DFT results

Calculations on C10H10FeN4O10 (space group P-1) with mTASK (remark: doubtful) yield a mean electron effective mass of 5.55 m_e. With PBEsol, we obtain for YScCO (space group P6_3mc, hexagonal) a mean electron effective mass of 0.79 m_e. With AM05, we obtain for ZnN6 (space group C2, monoclinic) a mean electron effective mass of 1.81 m_e. Calculations on Cu2CaGeTe4 (space group I-42m, tetragonal) with r2SCAN-L (remark: doubtful) yield a mean electron effective mass of 0.56 m_e. With TASK, we obtain for Mg2SnS2Te (space group P3m1, trigonal) a mean electron effective mass of 0.47 m_e. With BLYP, we obtain for Mg5ZnSe3Te3 (space group P3m1) (+0.75% biaxial strain in the (11-20) plane) a mean electron effective mass of 0.16 m_e. With r2SCAN, we obtain for 21H-SiC (-2% (0001) biaxial strain) a mean electron effective mass of 0.50 m_e. Experimentally, unstrained SiC (α, P63mc) has an electron mass of 0.6 m_e (averaged effective mass). Calculations on Ba2Ca2As2O (space group I4/mmm, tetragonal) with MS-PBEl yield a mean electron effective mass of 0.24 m_e. With MGGAC, we obtain for moganite (SiO2) (space group C2/c, monoclinic) ([100] axis strained uniaxially by +1.5%) a mean electron effective mass of 0.51 m_e. In experiments on SiO2 (amorphous), the electron mass is 0.5 m_e (film, tunnelling effective mass, thermally grown thin oxide, Fowler-Nordheim tunnelling). Calculations on Cs2GeClBr3 (space group Immm, orthorhombic) with r2SCAN yield a mean electron effective mass of 0.19 m_e. Calculations on B6Bi (space group R-3m, rhombohedral) with PBEsol yield a mean electron effective mass of 0.15 m_e. With PBEsol+D3(BJ), we obtain for TeAsI (space group P21/m) (-1.2% biaxial strain in the (100) plane) a mean electron effective mass of 0.23 m_e. With MVS, we obtain for alpha-AgGaO2 (space group R-3m) (+0.75% biaxial strain in the (0001) plane) a mean electron effective mass of 0.37 m_e. Calculations on Er2CCl2 (space group P-3m1, trigonal) with HSE06+D3(BJ) yield a mean electron effective mass of 0.41 m_e. With r2SCAN, we obtain for CaPb2Te3 (space group Immm, orthorhombic) a mean electron effective mass of 0.17 m_e. Calculations on Fr4Mg2TeSe3 (space group Cm) with PBEsol yield a mean electron effective mass of 0.20 m_e. With GLLB-SC, we obtain for Al3AuO6 (space group P-1, triclinic) (under 2 GPa pressure) a mean electron effective mass of 2.82 m_e. Calculations on C20H24N4O10 (space group P-1) (at 1.5 GPa) with HSE06+D3 yield a mean electron effective mass of 4.61 m_e. With r2SCAN, we obtain for Li2CuSbS4 (space group Pc, monoclinic) a mean electron effective mass of 0.43 m_e. Calculations on zincite (ZnO) (shear strain of +0.75% between the [11-20] and [1-100] directions) with TASK yield a mean electron effective mass of 0.25 m_e. As measured, unstrained ZnO (wurtzite, P63mc) has an electron mass of 0.24 m_e. Calculations on SeOF2 (space group Pca21) with revTPSS yield a mean electron effective mass of 1.08 m_e. Calculations on Mg2BeCd3Te6 (space group P3m1, trigonal) (-1.5% (0001) biaxial strain) with mBJ yield a mean electron effective mass of 0.20 m_e. Calculations on GaSbSe (space group Cm, monoclinic) (under 1 GPa pressure) with HSE06 yield a mean electron effective mass of 0.53 m_e. Calculations on C6H4Br2O2Se (space group Pc, monoclinic) (under 2 GPa pressure) with LDA (remark: doubtful) yield a mean electron effective mass of 1.01 m_e.